With SevenNet-0 (machine-learned potential), we obtain for ordered Sc0.6In0.4N [C2/m] an E_form of -1.1 eV atom⁻¹.
With r²SCAN+D3(BJ), we obtain for TiMo2ReS8 [Pmm2] an E_form of -1.0 eV atom⁻¹.
Calculations on Nb2N3 [P-3m1] with r2SCAN yield an E_form of -0.9 eV atom⁻¹.
Measurements on Pb3O4 (P42/mbc) find a formation enthalpy of -734.7 kJ/mol (tetragonal, 298 K). Calculations on minium (Pb3O4) with PBEsol yield an E_form of -1.1 eV atom⁻¹.